First-principles data

- pristine tungsten (110) substrate, surface W atom (bonded to 10 W, and to O and C of the adsorbate; level with the adsorbate-free surface's top heavy atom; one of 3 alike) beside the adsorbed product of the step Mo(CO)6 → Mo(CO)5* + CO*, coverage 0.88 per nm²: RPBE ΔSCF on r²SCAN+rVV10 geometries (remark: its lab check passed, but had no case like this; the product may have lower forms) core-level W 4f7/2 binding energy (from the Fermi level, calibrated to one measured line) 31.43 eV, core-level W 4f7/2 binding-energy shift (relative to the substrate's own line) 0.04 eV